| Crystal | Space group | Theory | Remark | Bulk modulus K [GPa] |
|---|---|---|---|---|
| TiZrNi | I4mm | DFT-PBEsol | - | 138 |
| TlPbFCl2 | P21/m | rVV10 | - | 23 |
| MgBeHg2S4 | I-42m | PET-OMAD-S (machine-learned potential) | - | 65 |
| YLuAl6 | P-6m2 | DFT-PBEsol | - | 78 |
| LaY2In3 | P4/mmm | DFT-PBEsol | - | 60 |
| TiW | Cmmm | PET-OMAD-S (machine-learned potential) | - | 185 |
| BaPdZn3 | I4mm | DFT-PBEsol | - | 59 |
| NiPtAs4 | P21/c | SevenNet-l3i5 (machine-learned potential) | - | 127 |
| FeCu2In4 | I4/mmm | DFT-PBEsol | not the ground state | 94 |
| ordered AlP0.8Sb0.2 | I-4 | DFT-PBEsol | - | 79 |
| Hg2Zn2S3Se | P3m1 | PET-OMat-S (machine-learned potential) | - | 54 |
| SrSn2Te3 | P-3m1 | MACE-MPA-0 (machine-learned potential) | - | 36 |
| LaAl2GaN4 | Pmm2 | PET-MAD-S 1.6 (machine-learned potential) | - | 160 |
| Mg3Cu2Sn | P4/mmm | DFT-PBEsol | - | 63 |
| TiMnSn2O8 | Immm | PET-OMat-S (machine-learned potential) | - | 177 |
| Nb2TiMo | F-43m | PET-OMAD-S (machine-learned potential) | - | 154 |
| Ti4NiCu | P4/mmm | DFT-PBEsol | - | 145 |
| NaGaS2 | I-42d | PET-MAD-S 1.6 (machine-learned potential) | - | 36 |
| KLi2BiS4 | I-42m | DFT-HSE06 | - | 25 |
| Y3LuSb2Te2 | Cm | DFT-PBEsol | - | 67 |
| CuAgHgSiTe4 | I-4 | DFT-r2SCAN | - | 49 |
| Mn5Rh | P-62m | MACE-MPA-0 (machine-learned potential) | - | 127 |
| ordered Ba0.875Sr0.125O | P-6m2 | DFT-PBEsol | - | 78 |
| SrAuSb | P-6m2 | DFT-PBEsol | - | 55 |
| PtGe3S4Se2Te2 | P1 | r2SCAN+D3(BJ) | - | 38 |
| InGa5BAs7 | R3m | DFT-PBEsol | - | 71 |
| Rb2PdF2Br2 | Pmm2 | PET-MAD-S 1.6 (machine-learned potential) | - | 19 |
| TiPt2S5Se | P3m1 | rVV10 | - | 47 |
| K2NaAs | F-43m | DFT-PBEsol | - | 19 |
| BaZn2AlGe | Imm2 | PET-MAD-S 1.6 (machine-learned potential) | - | 54 |
| VTi2S3Se3 | P3m1 | rVV10 | - | 40 |
| V2In | I4/mmm | HISS | - | 157 |